Calculated properties

Q: What does MS-B86bl give for monoclinic TiZr₅N₅ [C2/m]?
A: The calculated band-gap energy is 0.00 eV.

Task: estimate the HSE12s result for arsenopyrite-type IrN₂ (+1% [010] uniaxial strain).
Answer: calculated band-gap energy 1.05 eV

Q: What does HSE06+D3(BJ) give for hexagonal NiS₂ [P6₃mc] (uniaxially strained by -3.6% along [112̄0], zero transverse strain)?
A: The calculated band-gap energy is 0.00 eV.
Experimentally, unstrained NiS2 (vaesite, Pa-3) has a band gap of 0.27 eV (300 K, approximate value).

Task: estimate the HSE result for trigonal Nb₃Al₂Mo₄ [P3̄m1] (-3% [11̄00] uniaxial strain).
Answer: calculated band-gap energy 0.00 eV